Relaxed structures from a DFT study of Au on B's site at the As core of the 90° Shockley partial in BAs (F-43m)

They can include metastable forms and reference structures, such as a clean host or a free molecule. Learned potentials proposed many of the starting structures, and made any amorphous part.

The defect in the dipole's cell (As288AuB287), relaxed in r2SCAN:
576
Lattice="16.5858 -16.6472 0.0114 18.557 16.6472 -0.0169 0 0 13.5337" pbc="T T T"
As 17.34 -14.205 0.025
B 19.249 -13.495 0.023
As 13.301 -11.44 0.015
As 19.159 -11.424 0.015
B 15.249 -10.734 0.016
B 21.074 -10.704 0.011
As 9.286 -8.68 0.007
As 15.21 -8.653 0.011
As 21.043 -8.651 0.009
B 17.167 -7.965 0.012
As 17.181 -5.89 0.012
As 22.987 -5.92 0.006
B 24.931 -5.265 0.024
B 7.257 -5.168 0.004
B 13.264 -5.175 0.006
B 19.143 -5.204 0.01
As 24.961 -3.216 0.036
As 30.653 -3.238 0.009
As 13.338 -3.088 0.008
As 19.22 -3.131 0.011
B 21.191 -2.452 0.003
B 3.215 -2.428 0.022
B 15.349 -2.417 0.01
As 32.375 -0.384 -0.005
As 15.561 -0.343 0.025
B 17.54 0.347 0.009
B 0.992 0.354 0.035
As 17.758 2.421 0.021
As 30.081 2.377 0.047
As 6.492 2.489 0.004
As 12.056 2.554 0.023
B 19.73 3.112 0.024
B 31.994 3.129 0.034
B 13.99 3.178 0.011
As 14.071 5.227 0.01
As 19.878 5.188 0.004
B 27.849 5.843 -0.008
B 16.015 5.902 0.006
B 21.87 5.866 -0.005
As 10.251 7.977 -0.005
As 16.051 7.961 0.007
As 21.903 7.956 -0.002
B 12.19 8.635 0.017
B 17.992 8.658 0.001
B 23.871 8.657 0.002
As 12.185 10.673 0.037
As 17.977 10.729 0.002
As 23.859 10.755 -0.005
B 14.109 11.365 0.004
B 19.914 11.431 -0.001
As 19.84 13.507 0.001
B 15.95 14.172 0.001
B 26.907 -2.615 0.134
As 2.992 -0.338 0.065
B 6.742 0.394 0.075
B 25.863 2.993 0.057
B 11.598 0.57 0.296
As 27.234 -0.641 0.465
B 9.946 0.565 0.99
As 9.322 2.542 1.525
B 10.28 -5.123 1.644
As 10.302 -3.005 1.587
As 29.507 -0.568 1.569
B 7.365 5.966 1.643
As 14.446 -14.213 1.724
B 16.361 -13.499 1.723
As 16.249 -11.427 1.708
As 22.044 -11.397 1.692
B 12.266 -10.782 1.703
B 18.181 -10.729 1.706
As 12.242 -8.67 1.694
As 18.143 -8.658 1.702
As 23.933 -8.651 1.68
B 8.292 -7.965 1.698
B 14.216 -7.968 1.703
B 20.083 -7.962 1.701
B 25.875 -8.006 1.698
As 25.874 -5.979 1.71
As 14.231 -5.874 1.704
As 20.097 -5.899 1.701
As 8.291 -5.838 1.689
B 16.213 -5.194 1.704
B 22.046 -5.22 1.699
As 22.11 -3.154 1.7
As 4.244 -3.102 1.713
As 16.291 -3.115 1.708
B 29.71 -2.597 1.711
B 24.063 -2.494 1.719
B 6.199 -2.364 1.725
B 12.382 -2.353 1.681
B 18.28 -2.429 1.701
As 18.472 -0.356 1.693
As 24.236 -0.411 1.681
B 20.474 0.338 1.668
B 33.247 0.345 1.695
B 14.684 0.364 1.727
As 14.882 2.44 1.707
As 20.729 2.407 1.688
As 3.647 2.455 1.706
B 28.897 2.981 1.709
B 16.839 3.125 1.709
B 22.778 3.066 1.682
B 5.521 3.195 1.687
B 11.17 3.306 1.684
As 28.838 5.118 1.687
As 16.957 5.196 1.699
As 22.859 5.159 1.683
As 11.201 5.31 1.693
B 24.864 5.823 1.688
B 13.137 5.935 1.699
B 18.921 5.89 1.695
As 24.879 7.949 1.686
As 13.158 7.971 1.708
As 18.963 7.965 1.694
B 15.089 8.653 1.7
B 20.923 8.659 1.69
As 15.075 10.706 1.703
As 20.91 10.744 1.69
B 16.995 11.416 1.695
B 22.862 11.458 1.689
As 16.925 13.482 1.693
B 18.834 14.198 1.693
As 18.627 16.289 1.703
B 27.809 -5.335 1.766
As 27.808 -3.315 1.818
As 12.721 -0.283 1.768
B 3.967 0.377 1.768
As 26.746 2.307 1.805
As 6.033 -0.265 1.866
B 26.197 0.275 1.951
As 9.841 -0.236 3.024
B 8.348 3.277 3.248
B 9.4 -2.298 3.287
B 23.302 0.302 3.345
B 30.25 0.307 3.332
As 8.331 5.299 3.314
As 17.354 -14.203 3.407
B 19.256 -13.489 3.408
As 13.293 -11.447 3.393
As 19.16 -11.424 3.397
B 15.247 -10.741 3.396
B 21.078 -10.719 3.391
As 9.282 -8.681 3.388
As 15.209 -8.659 3.393
As 21.042 -8.664 3.39
B 11.253 -7.952 3.38
B 17.167 -7.968 3.393
B 22.972 -7.982 3.378
As 17.182 -5.893 3.393
As 22.974 -5.943 3.389
As 11.258 -5.832 3.364
B 24.915 -5.318 3.395
B 13.253 -5.159 3.395
B 19.143 -5.203 3.392
B 7.308 -5.109 3.389
As 24.928 -3.299 3.403
As 30.647 -3.215 3.419
As 13.307 -3.063 3.405
As 19.221 -3.132 3.39
As 7.296 -2.972 3.387
B 3.198 -2.43 3.397
B 15.337 -2.408 3.403
B 21.184 -2.447 3.388
As 21.346 -0.372 3.371
As 32.289 -0.385 3.354
As 2.975 -0.339 3.415
As 15.546 -0.335 3.44
B 17.556 0.35 3.409
B 1.003 0.357 3.394
B 11.781 0.396 3.441
As 17.785 2.423 3.392
As 23.709 2.361 3.414
As 29.987 2.384 3.38
As 12.014 2.482 3.371
As 6.47 2.558 3.393
B 13.958 3.143 3.391
B 19.782 3.112 3.384
B 31.947 3.118 3.381
As 25.845 5.127 3.415
As 14.057 5.208 3.389
As 19.891 5.192 3.382
B 27.845 5.837 3.384
B 16.006 5.89 3.388
B 21.88 5.874 3.377
B 10.249 5.968 3.378
As 10.252 7.993 3.391
As 16.045 7.953 3.389
As 21.914 7.968 3.377
B 12.195 8.633 3.408
B 17.987 8.654 3.385
B 23.889 8.673 3.373
As 12.192 10.664 3.432
As 17.973 10.725 3.385
As 23.886 10.787 3.373
B 14.105 11.378 3.404
B 19.908 11.426 3.381
As 19.832 13.501 3.38
B 15.944 14.178 3.384
B 26.827 -2.599 3.518
B 25.812 3.007 3.484
B 6.922 0.563 3.691
As 26.509 -0.595 3.825
B 8.566 0.557 4.399
As 24.218 -0.566 4.936
As 9.185 2.523 4.927
As 10.29 -3.003 5.035
B 7.373 5.955 5.031
As 14.419 -14.216 5.087
B 16.345 -13.505 5.093
As 16.244 -11.431 5.089
As 22.041 -11.388 5.091
B 12.292 -10.746 5.083
B 18.178 -10.734 5.089
As 12.258 -8.65 5.073
As 18.138 -8.663 5.086
As 23.938 -8.652 5.067
B 8.29 -7.963 5.078
B 14.226 -7.958 5.082
B 20.078 -7.971 5.082
B 25.874 -7.987 5.091
As 25.874 -5.955 5.102
As 14.24 -5.871 5.08
As 20.088 -5.912 5.084
As 8.29 -5.84 5.076
B 27.809 -5.307 5.133
B 16.22 -5.193 5.083
B 22.031 -5.243 5.079
B 10.275 -5.123 5.06
As 22.079 -3.194 5.081
As 4.223 -3.115 5.078
As 16.302 -3.117 5.085
B 24.019 -2.58 5.08
B 29.663 -2.507 5.097
B 6.158 -2.366 5.077
B 18.289 -2.427 5.083
B 12.334 -2.347 5.117
As 18.486 -0.354 5.091
As 29.483 -0.411 5.068
B 20.468 0.344 5.072
B 33.232 0.346 5.054
B 3.848 0.373 5.12
B 14.566 0.37 5.142
As 14.867 2.439 5.086
As 20.718 2.416 5.083
As 26.998 2.355 5.147
As 3.645 2.462 5.089
B 16.834 3.12 5.074
B 22.747 3.095 5.087
B 28.971 3.091 5.095
B 5.526 3.215 5.091
B 11.121 3.177 5.06
As 11.173 5.237 5.064
As 16.955 5.194 5.077
As 22.847 5.18 5.078
As 28.889 5.18 5.072
B 13.117 5.899 5.083
B 18.921 5.887 5.073
B 24.846 5.864 5.079
As 13.147 7.948 5.093
As 18.961 7.963 5.073
As 24.87 7.974 5.069
B 15.084 8.636 5.082
B 20.92 8.656 5.07
As 15.076 10.69 5.084
As 20.905 10.739 5.069
B 16.994 11.415 5.077
B 22.853 11.453 5.062
As 16.927 13.487 5.075
B 18.84 14.199 5.074
As 18.638 16.292 5.064
As 27.798 -3.272 5.173
As 5.798 -0.284 5.171
As 12.489 -0.259 5.239
B 27.529 0.308 5.334
As 8.673 -0.263 6.402
As 11.274 -5.849 6.744
B 9.137 -2.326 6.661
As 21.42 -0.381 6.733
B 23.479 0.306 6.709
B 30.421 0.306 6.728
B 8.345 3.257 6.66
As 8.322 5.285 6.718
B 23.864 8.686 6.748
As 17.34 -14.204 6.79
B 19.249 -13.495 6.79
As 13.304 -11.435 6.776
As 19.16 -11.423 6.782
B 15.252 -10.733 6.781
B 21.075 -10.703 6.778
As 9.288 -8.666 6.771
As 15.212 -8.652 6.776
As 21.044 -8.649 6.775
B 11.262 -7.957 6.761
B 17.168 -7.964 6.778
B 22.98 -7.964 6.762
As 17.182 -5.889 6.778
As 22.988 -5.916 6.773
B 24.933 -5.26 6.792
B 7.257 -5.163 6.766
B 13.265 -5.173 6.771
B 19.144 -5.203 6.776
As 24.962 -3.206 6.805
As 30.644 -3.224 6.771
As 7.191 -3.071 6.763
As 13.339 -3.086 6.772
As 19.221 -3.13 6.777
B 21.193 -2.451 6.77
B 3.216 -2.427 6.787
B 15.35 -2.416 6.774
As 32.363 -0.377 6.755
As 2.992 -0.337 6.832
As 15.561 -0.342 6.785
B 17.54 0.348 6.765
B 0.992 0.355 6.801
B 6.742 0.394 6.842
As 17.758 2.422 6.762
As 23.741 2.374 6.762
As 30.047 2.386 6.767
As 6.493 2.49 6.773
As 12.056 2.554 6.789
B 25.84 3.032 6.784
B 19.729 3.115 6.751
B 31.972 3.134 6.768
B 13.991 3.177 6.774
As 14.072 5.226 6.776
As 19.877 5.191 6.765
As 25.854 5.16 6.759
B 10.248 5.947 6.754
B 16.015 5.901 6.771
B 21.867 5.875 6.77
B 27.85 5.856 6.758
As 10.251 7.979 6.764
As 16.052 7.961 6.773
As 21.901 7.965 6.763
B 12.19 8.637 6.786
B 17.992 8.658 6.767
As 12.183 10.677 6.806
As 17.977 10.729 6.768
As 23.854 10.772 6.752
B 14.105 11.373 6.769
B 19.914 11.432 6.764
As 19.84 13.509 6.767
B 15.945 14.178 6.765
B 26.902 -2.582 6.888
B 11.599 0.57 7.061
As 27.206 -0.575 7.195
B 9.947 0.565 7.757
As 29.492 -0.55 8.325
As 9.323 2.543 8.294
As 23.934 -8.648 8.447
B 10.284 -5.117 8.411
As 10.304 -2.999 8.352
B 12.385 -2.351 8.447
B 20.45 0.331 8.429
As 26.901 2.322 8.388
As 20.667 2.41 8.424
B 28.934 2.992 8.445
B 22.665 3.061 8.433
As 28.851 5.144 8.447
B 24.846 5.908 8.433
B 7.365 5.967 8.411
As 24.863 8.008 8.427
As 14.426 -14.213 8.477
B 16.348 -13.5 8.48
As 16.245 -11.427 8.473
As 22.043 -11.396 8.46
B 12.274 -10.773 8.465
B 18.18 -10.73 8.472
As 12.248 -8.66 8.459
As 18.141 -8.659 8.469
B 14.22 -7.965 8.469
B 20.082 -7.963 8.468
B 25.876 -8.002 8.466
B 8.295 -7.948 8.461
As 25.874 -5.972 8.478
As 14.232 -5.871 8.47
As 20.095 -5.9 8.468
As 8.293 -5.824 8.453
B 27.804 -5.315 8.528
B 16.213 -5.195 8.47
B 22.046 -5.22 8.466
As 22.107 -3.153 8.47
As 4.243 -3.099 8.48
As 16.287 -3.116 8.473
B 29.702 -2.579 8.472
B 24.063 -2.485 8.49
B 6.2 -2.363 8.492
B 18.273 -2.433 8.466
As 18.458 -0.359 8.453
As 24.23 -0.394 8.469
As 12.724 -0.281 8.532
B 33.237 0.346 8.456
B 3.967 0.376 8.535
B 14.687 0.364 8.491
As 14.886 2.44 8.468
As 3.646 2.456 8.474
B 16.844 3.124 8.465
B 5.521 3.196 8.454
B 11.173 3.305 8.451
As 16.957 5.195 8.463
As 22.847 5.163 8.458
As 11.202 5.309 8.46
B 13.139 5.934 8.466
B 18.919 5.889 8.46
As 13.158 7.971 8.475
As 18.963 7.965 8.459
B 15.089 8.654 8.465
B 20.922 8.663 8.456
As 15.074 10.708 8.467
As 20.909 10.747 8.457
B 16.995 11.417 8.46
B 22.862 11.461 8.454
As 16.923 13.484 8.457
B 18.833 14.199 8.458
As 18.622 16.29 8.466
As 27.796 -3.284 8.58
As 6.033 -0.264 8.633
B 26.198 0.325 8.748
As 9.843 -0.234 9.791
B 8.348 3.278 10.015
B 22.972 -7.98 10.145
B 11.271 -7.927 10.146
As 11.267 -5.817 10.131
B 9.401 -2.298 10.054
As 21.285 -0.422 10.136
As 32.286 -0.387 10.117
B 23.196 0.239 10.112
B 30.243 0.302 10.103
As 12.02 2.482 10.139
B 31.943 3.114 10.144
As 19.883 5.19 10.149
As 8.331 5.3 10.081
As 25.873 5.339 10.1
B 21.869 5.877 10.144
B 27.869 5.895 10.139
B 10.25 5.969 10.144
As 21.91 7.97 10.144
B 23.886 8.679 10.142
As 23.884 10.792 10.143
B 19.909 11.427 10.148
As 19.831 13.502 10.147
B 15.943 14.177 10.148
As 17.344 -14.203 10.171
B 19.25 -13.49 10.173
As 13.29 -11.45 10.16
As 19.158 -11.424 10.164
B 15.243 -10.744 10.163
B 21.076 -10.72 10.158
As 15.207 -8.662 10.16
As 21.041 -8.663 10.157
As 9.308 -8.637 10.152
B 17.163 -7.973 10.16
As 17.176 -5.9 10.16
As 22.975 -5.94 10.156
B 24.916 -5.311 10.163
B 13.259 -5.151 10.162
B 19.132 -5.215 10.159
B 7.308 -5.108 10.158
As 24.932 -3.289 10.173
As 19.201 -3.151 10.157
As 30.646 -3.215 10.18
As 13.309 -3.058 10.172
As 7.296 -2.969 10.155
B 21.151 -2.477 10.155
B 3.198 -2.432 10.165
B 15.336 -2.407 10.17
As 2.973 -0.34 10.181
As 15.543 -0.335 10.206
B 17.549 0.349 10.176
B 0.999 0.357 10.159
B 11.784 0.395 10.208
As 23.406 2.268 10.157
As 17.773 2.422 10.158
As 29.991 2.378 10.154
As 6.469 2.558 10.16
B 13.966 3.141 10.158
B 19.757 3.111 10.151
As 14.059 5.207 10.156
B 16.007 5.888 10.155
As 10.252 7.994 10.157
As 16.046 7.953 10.155
B 12.194 8.638 10.17
B 17.988 8.653 10.152
As 12.189 10.671 10.193
As 17.973 10.724 10.151
B 14.105 11.379 10.165
B 26.825 -2.571 10.289
Au 25.697 2.917 10.392
B 6.923 0.562 10.458
As 26.515 -0.555 10.63
B 8.567 0.556 11.168
As 24.202 -0.558 11.693
As 9.187 2.522 11.693
As 12.259 -8.651 11.841
As 23.937 -8.652 11.834
B 8.294 -7.964 11.848
B 20.076 -7.973 11.85
As 14.239 -5.872 11.848
As 8.291 -5.838 11.846
B 22.03 -5.245 11.847
B 10.277 -5.123 11.828
As 22.075 -3.196 11.847
As 4.224 -3.119 11.848
As 10.29 -3.002 11.804
B 24.017 -2.574 11.848
B 6.159 -2.368 11.846
B 20.441 0.333 11.844
B 33.23 0.343 11.822
B 11.123 3.177 11.826
As 11.174 5.236 11.831
As 16.955 5.194 11.848
As 22.837 5.16 11.83
As 28.883 5.168 11.841
B 24.847 5.85 11.839
B 13.118 5.9 11.848
B 18.92 5.884 11.843
B 7.372 5.955 11.798
As 18.962 7.961 11.842
As 24.87 7.976 11.84
B 15.084 8.635 11.847
B 20.921 8.654 11.839
As 15.076 10.689 11.848
As 20.905 10.737 11.838
B 16.994 11.413 11.843
B 22.855 11.445 11.836
As 16.928 13.486 11.841
B 18.84 14.199 11.84
As 18.637 16.291 11.83
As 14.413 -14.219 11.861
B 16.341 -13.507 11.862
As 16.24 -11.433 11.857
As 22.04 -11.388 11.858
B 12.285 -10.75 11.851
B 18.175 -10.736 11.856
As 18.136 -8.665 11.853
B 14.226 -7.959 11.85
B 25.874 -7.986 11.856
As 25.874 -5.955 11.867
As 20.085 -5.914 11.851
B 27.81 -5.305 11.896
B 16.217 -5.196 11.852
As 27.801 -3.273 11.937
As 16.297 -3.12 11.854
B 29.678 -2.527 11.869
B 18.28 -2.433 11.852
B 12.335 -2.347 11.885
As 18.471 -0.36 11.863
As 29.515 -0.446 11.851
As 5.798 -0.285 11.938
B 3.846 0.372 11.887
B 14.568 0.37 11.912
As 14.871 2.439 11.859
As 20.655 2.411 11.877
As 3.642 2.461 11.854
B 16.84 3.119 11.852
B 22.637 3.072 11.869
B 29.048 3.073 11.917
B 5.524 3.214 11.857
As 13.146 7.949 11.856
As 12.49 -0.258 12.008
As 27.206 2.224 12.127
B 27.599 0.231 12.193
As 8.673 -0.265 13.17
B 9.135 -2.328 13.429
B 8.345 3.257 13.426
B 11.259 -7.962 13.529
B 22.978 -7.966 13.529
As 11.272 -5.854 13.513
As 7.19 -3.075 13.533
As 21.417 -0.382 13.497
B 23.472 0.302 13.465
B 30.44 0.294 13.508
As 23.746 2.366 13.494
As 25.866 5.114 13.52
As 8.322 5.284 13.484
B 10.248 5.947 13.519
